Formula	Symmetry	Theory	Result
monoclinic TlDySiS4	P21/m, #11	r²SCAN+rVV10	nearest-neighbour Si–S distance 2.10 angstrom; nearest-neighbour Dy–S distance 2.74 angstrom; nearest-neighbour Tl–S distance 3.14 angstrom
tetragonal Ti2Si	I4/mcm, #140	r2SCAN	smallest silicon–silicon separation d_min 2.46 angstrom; nearest-neighbour Ti–Si distance 2.63 angstrom
triclinic CsScSn2F8	P-1, #2	r2SCAN	nearest-neighbour Sc–F distance 2.01 angstrom; nearest-neighbour Sn–F distance 2.01 angstrom; nearest-neighbour Cs–F distance 2.94 angstrom
rhombohedral Sc3C2	R-3m, #166	r²SCAN+rVV10	nearest-neighbour Sc–C distance 2.19 angstrom
hexagonal PtIn6Ge2	P-62m, #189	r2SCAN	nearest-neighbour In–Ge distance 2.82 angstrom; nearest-neighbour Pt–In distance 2.84 angstrom
monoclinic CuAuSe3S	P21/m, #11	r2SCAN	nearest-neighbour Cu–S distance 2.28 angstrom; nearest-neighbour Au–S distance 2.38 angstrom; smallest selenium–selenium separation d_min 2.40 angstrom
CaPd4AuSn2	R-3m	r2SCAN	nearest-neighbour Pd–Au distance 2.70 angstrom; nearest-neighbour Pd–Sn distance 2.79 angstrom; nearest-neighbour Ca–Pd distance 2.92 angstrom
CsBaInCl6	P-31c	r²SCAN+rVV10	nearest-neighbour In–Cl distance 2.53 angstrom; nearest-neighbour Ba–Cl distance 3.07 angstrom; nearest-neighbour Cs–Cl distance 3.40 angstrom
Hf3Pt3Zn2	P63/mcm	r2SCAN	smallest zinc–zinc separation d_min 2.60 angstrom; nearest-neighbour Hf–Pt distance 2.71 angstrom
monoclinic AgPbBr4	P21/c, #14	r²SCAN+rVV10	nearest-neighbour Ag–Br distance 2.64 angstrom; nearest-neighbour Pb–Br distance 2.95 angstrom
monoclinic Li3TbEr2Se6	C2/m, #12	r2SCAN	nearest-neighbour Li–Se distance 2.81 angstrom; nearest-neighbour Er–Se distance 2.83 angstrom; nearest-neighbour Tb–Se distance 2.86 angstrom
rhombohedral Zr2Ir3In2	R-3m, #166	r2SCAN	nearest-neighbour Zr–Ir distance 2.73 angstrom; nearest-neighbour Ir–In distance 2.77 angstrom
MgCu3	P63/mmc	r2SCAN	smallest copper–copper separation d_min 2.54 angstrom; nearest-neighbour Mg–Cu distance 2.65 angstrom
monoclinic CrFe5	C2/m, #12	r2SCAN	smallest iron–iron separation d_min 2.46 angstrom; nearest-neighbour Cr–Fe distance 2.50 angstrom
cubic ScPd2Zn	Fm-3m, #225	r2SCAN	nearest-neighbour Pd–Zn distance 2.74 angstrom; nearest-neighbour Sc–Pd distance 2.74 angstrom
hexagonal CaRh2Ge	P63/mmc, #194	r2SCAN	nearest-neighbour Rh–Ge distance 2.45 angstrom; nearest-neighbour Ca–Rh distance 3.08 angstrom; smallest calcium–calcium separation d_min 3.20 angstrom
tetragonal SrLa2SnN	P4/mmm, #123	r²SCAN+rVV10	nearest-neighbour La–N distance 2.54 angstrom; nearest-neighbour Sr–N distance 2.60 angstrom; nearest-neighbour Sr–Sn distance 3.59 angstrom
orthorhombic La4SiO2	Cmcm, #63	r2SCAN	nearest-neighbour La–O distance 2.48 angstrom; nearest-neighbour La–Si distance 3.01 angstrom
tetragonal BaCuAuSn2	I-4m2, #119	r2SCAN	nearest-neighbour Au–Sn distance 2.72 angstrom; nearest-neighbour Cu–Sn distance 2.72 angstrom; nearest-neighbour Ba–Cu distance 3.68 angstrom
monoclinic Sr2InPbP	P21/m, #11	r²SCAN+rVV10	nearest-neighbour In–P distance 2.48 angstrom; nearest-neighbour In–Pb distance 2.85 angstrom; nearest-neighbour Sr–P distance 2.96 angstrom
LiPb2NpTe4	P2/m	r²SCAN+rVV10	nearest-neighbour Li–Te distance 3.08 angstrom; nearest-neighbour Np–Te distance 3.12 angstrom; nearest-neighbour Pb–Te distance 3.22 angstrom
tetragonal TiGa2	I41/amd, #141	r2SCAN	smallest gallium–gallium separation d_min 2.63 angstrom; nearest-neighbour Ti–Ga distance 2.68 angstrom
rhombohedral InZr4S8	R-3m, #166	r²SCAN+rVV10	nearest-neighbour Zr–S distance 2.56 angstrom; nearest-neighbour In–S distance 2.92 angstrom
Ta3Mn2Ru	P4/mmm	r2SCAN	nearest-neighbour Ta–Mn distance 2.62 angstrom; nearest-neighbour Ta–Ru distance 2.73 angstrom
monoclinic Ba2ScWO6	C2/m, #12	r²SCAN+U	nearest-neighbour W–O distance 1.91 angstrom; nearest-neighbour Sc–O distance 2.01 angstrom; nearest-neighbour Ba–O distance 2.78 angstrom
hexagonal NbVP	P-62m, #189	r2SCAN	nearest-neighbour V–P distance 2.35 angstrom; nearest-neighbour Nb–P distance 2.60 angstrom
trigonal Cs3Pu2Br9	P-3m1, #164	r²SCAN+U	nearest-neighbour Pu–Br distance 2.78 angstrom; nearest-neighbour Cs–Br distance 3.92 angstrom
monoclinic CaNiCu	Cm, #8	r2SCAN	nearest-neighbour Ni–Cu distance 2.38 angstrom; nearest-neighbour Ca–Ni distance 2.89 angstrom; nearest-neighbour Ca–Cu distance 2.93 angstrom
triclinic C15H11N3O3	P-1, #2	r²SCAN+rVV10	nearest-neighbour C–H distance 1.08 angstrom; nearest-neighbour C–O distance 1.22 angstrom; nearest-neighbour O–N distance 1.23 angstrom; smallest nitrogen–nitrogen separation d_min 1.33 angstrom; nearest-neighbour C–N distance 1.35 angstrom; smallest carbon–carbon separation d_min 1.37 angstrom
rhombohedral SrPtSi2	R-3m, #166	r2SCAN	nearest-neighbour Pt–Si distance 2.48 angstrom; nearest-neighbour Sr–Si distance 3.17 angstrom
orthorhombic W2IrB2	Immm, #71	r2SCAN	smallest boron–boron separation d_min 1.78 angstrom; nearest-neighbour Ir–B distance 2.19 angstrom; nearest-neighbour W–B distance 2.34 angstrom
cubic BaRuGa3	Pm-3m, #221	r2SCAN	nearest-neighbour Ru–Ga distance 2.42 angstrom; nearest-neighbour Ba–Ga distance 3.42 angstrom